Calculated properties

crystal; system; theory; remark; energy with respect to surface-adsorbed H [eV]
H at a subsurface interstitial site of Ru(0001); the most weakly bound atom of an adsorbed layer of 10.5 H atoms/nm² (6 per cell), with the others left on the surface, most stable site up to 2.15 Å deep; RPBE on rescaled rev-vdW-DF2 geometries; "the same calculation in rev-vdW-DF2 missed its lab check on pure metals; reference state: metastable, as a structure with another adatom moved lies lower"; 0.82
subsurface interstitial H under the Si-terminated tetragonal WSi2(112) surface; the most weakly bound atom of an adsorbed layer of 9.7 H atoms/nm² (8 per cell), with the others left on the surface, most stable site 2.15 to 4.3 Å deep; rev-vdW-DF2; this method missed its lab check on pure metals; 1.44
subsurface interstitial H under the stepped Mo(321) surface; the most weakly bound atom of an adsorbed layer of 10.8 H atoms/nm² (6 per cell), with the others left on the surface, most stable site 2.15 to 4.3 Å deep; rev-vdW-DF2; this method missed its lab check on pure metals; 1.25
H at a subsurface interstitial site of Ir(111); the most weakly bound atom of an adsorbed layer of 15.5 H atoms/nm² (9 per cell), with the others left on the surface, most stable site up to 2.15 Å deep; r2SCAN+rVV10 on rescaled rev-vdW-DF2 geometries; the same calculation in rev-vdW-DF2 missed its lab check on pure metals; 1.11
subsurface interstitial H under the Rh(111) surface; the most weakly bound atom of an adsorbed layer of 10.6 H atoms/nm² (6 per cell), with the others left on the surface, most stable site up to 2.15 Å deep; BEEF-vdW on rescaled rev-vdW-DF2 geometries; the same calculation in rev-vdW-DF2 missed its lab check on pure metals; 0.62